First-principles data

Task: estimate the M08-HX result for Cu2HgSiTeS3 (space group #8).
Answer: calculated bandgap 3.77 eV

Task: estimate the DFT (PBEsol) result for the (101) surface plane of Sm2SbO2 (space group #139) (film thickness 3.7 Å).
Answer: average nearest-neighbor distance ⟨dNN⟩ 2.383 Å, z_max − z_min of the slab's atomic positions 2.041 Å and min. internuclear distance 2.183 Å